Calculated properties

Crystal, Symmetry, Case, Method, Remark, Result
amorphous In-Zn oxide (In:Zn = 1:5), -, "In atom (bonded to 5 O; 3.52 Å from the defect) at an O vacancy holding two H (charge 0; as two H on metals; the missing O was bonded to 4 Zn; nearest metals Zn at 1.7 Å, Zn at 2.0 Å, Zn at 2.1 Å, Zn at 2.6 Å and In at 3.1 Å)", LAK on r2SCAN geometries, "such values missed their lab check, which had only other elements; a learned potential made the glass", indium-115 quadrupolar coupling C_Q -100 MHz
the reaction SiHCl3* → SiHCl2* + Cl* on Si-terminated tetragonal WSi2(112) precovered with 14.5 Si per nm², -, 1.24 nm² cell, harmonic transition-state theory on RPBE//rev-vdW-DF2, the search may have missed a lower arrangement of the layer; the saddle is mainly another motion than the bond's breaking, log10 of the reaction probability per gas-surface collision at 300 °C -11.6
beta-Si3N4, -, "Tc_{Si} center, charge 0, spin 1/2, about Cs symmetry, nucleus: Si with 4 N at 1.71 to 1.75 Å, 3.01 Å from the atom with the most spin, mean of 2 alike", DD-PBE0 on HSE06 geometries, -, atomic spin population (Voronoi partitioning) 0.004 electrons
α-Al2O3, R-3c, "N on O's site next to interstitial Cu, charge +3, spin 3/2, about C1 symmetry, nucleus: O with 4 Al at 1.90 to 2.13 Å and 1 Cu at 1.92 Å, 2.74 Å from the atom with the most spin, mean of 2 alike", DD-PBE0 on HSE06 geometries, "the sign means little, as η is near 1", oxygen-17 quadrupole coupling constant (QCC) -2.98 MHz
reaction Ni(acac)2(g) + 2 BH3(g) → Ni(s) + 2 BH2OC(CH3)(CHC(CH3)(O))(g) + H2(g), -, acac: acetylacetonate, optB88-vdW//rev-vdW-DF2, "this method missed its lab check, putting depositions too far uphill", "ZPE-uncorrected reaction energy (electronic energies only) -3.84 eV; thermodynamic driving force as ΔG of reaction at 200 °C, each gas at 1 bar -3.67 eV; thermodynamic driving force as ΔG of reaction at 300 °C, each gas at 1 bar -3.65 eV; thermodynamic driving force as ΔG of reaction at 400 °C, each gas at 1 bar -3.63 eV"
(100) LiF, -, "ligand transfer F* + WCl6 → Cl* + WFCl5, which hands Cl to a top Li atom (originally bonded to 5 F), in-plane supercell area: 1.18 nm2", r2SCAN+rVV10, -, length of the newly formed Cl-Li bond in the product 2.37 angstrom
a-SiO2 with 1.4 free OH/nm², -, "ligand transfer O* + TaF5 → O-TaF4* + F*, which hands F to a top Si atom (originally bonded to 4 O), in-plane supercell area: 1.45 nm2", r2SCAN+rVV10, "not checked against measurements; a higher saddle may lie on the way; a lower path may exist; one patch of a glass that a learned potential made; other bonds change too; the barrier may be largely the molecule's release from another site; the site is in a strained three-membered ring; the surface is metastable, as it has a lower form", reverse reaction barrier 2.00 eV
adsorbate-free Rh(111), -, "band of the symmetric Rh-C stretch of CH3 bonded to two Rh (one mode per cell) at the reacting site after the step AlMe3 → AlMe2* + Me*, slab model with a cell area of 1.0 nm²", r2SCAN+rVV10, such values missed their lab check in r2SCAN+rVV10; the product may have lower forms, ω_harm 449 cm^-1; harmonic vibrational frequency upon H-to-D isotopic substitution 424 cm^-1